DFT results

formula, space group, system, method, remark, surface formation energy [J m⁻²]
YMn2Si2, I4/mmm, "(100) surface, 5.8 Å film", optB86b-vdW, doubtful: it includes the strain energy of another functional's geometry, 2.4
MgHf4In5, "P4/mmm, No. 123", "(101) facet, 6.1-Å-thick slab", PBEsol, -, 1.5
Cu8P, "I4/mmm, No. 139", "(100) facet, 3.8-Å-thick slab", PBEsol, -, 1.8
ordered Ta0.5Nb0.5W, "Fm-3m, No. 225", "(110) facet, 9.1-Å-thick slab", MS1, doubtful: it includes the strain energy of another functional's geometry, 3.0
RuAgCu2, "P3m1, No. 156", "(11-20) facet, 5.3-Å-thick slab", PBEsol, -, 1.8
TiCoAl2, R-3m, "(11-20) surface, 5.5 Å film", r²SCAN+rVV10, doubtful: it includes the strain energy of another functional's geometry, 1.7
Fe2Pd6Ag, C2/m, "(001) surface, 7.6 Å film", HSE12s, doubtful: it includes the strain energy of another functional's geometry, 1.5
NiTeS2, "R-3m, No. 166", "(11-20) facet, 5.1-Å-thick slab", PBEsol, -, 0.5